Computed values

1. Ni₄Zn [R3̄m], neutral Ni vacancy (next to 12 Ni), 35-atom cell, Ni-rich: PET-OMat-S (machine-learned potential) E_f 1.59 eV
2. ordered W₀.₇₅Mo₀.₂₅ [I4/mmm], neutral W vacancy (site 1 of 3), 32-atom cell, W-rich: PET-MAD-S 1.6 (machine-learned potential) E_f 3.13 eV
3. Rh5Sn [C2/m], (010) surface, 7.8 Å film: MVS electronic DOS in a window of about ±0.2 eV centered on the Fermi energy 1.660 states/eV per atom
4. UCu₂Ge₂ [I4/mmm], (100)-oriented surface, 6.0 Å film: DFT (r2SCAN) magnetization M 0.68 μB/atom
5. γ-titanium monoaluminide, Rh-for-Ti substitution, 12.5% Rh: SCAN+rVV10 electronic DOS in a window of about ±0.4 eV centered on the Fermi energy 0.820 states/eV per atom
6. Co₅BSi₂ [I4/mcm], (101)-oriented surface, 5.8 Å film: DFT (PBEsol) computed band gap 0.00 eV
7. CrAl₈ [I4/mmm], (001)-oriented surface, 5.9 Å film: PBEsol+DMFT largest long-lived d-shell local moment in the paramagnetic state 4.053 Bohr magnetons, largest instantaneous d-shell moment m_inst 4.183 Bohr magnetons
8. MnNiGe [Pnma], (001)-oriented surface, 7.0 Å film: DFT (PBEsol) average distance from each atom to its closest neighbor 2.376 angstrom, slab thickness between the outermost nuclei 5.740 angstrom, minimum interatomic distance 2.298 angstrom